bare monoclinic HfO2(001), C atom (bonded to 3 H and Al; one of 2 alike) of intact adsorbed AlMe2(OiPr), coverage 0.95 per nm² by r2SCAN on r2SCAN+rVV10 geometries (remark: the surface is metastable, as it has a lower form; at best metastable, as a reacted form is lower; a bond of the surface opens) -> Bader charge on C in the ground state -0.69 e, Bader charge of C with the core hole (hole charge included) -1.38 e, increase in the adsorbate's Bader electron population with the core hole (an overestimate of the charge transfer) 0.12, spread of the C 1s initial-state shifts across like atoms (highest minus lowest) 0.20 eV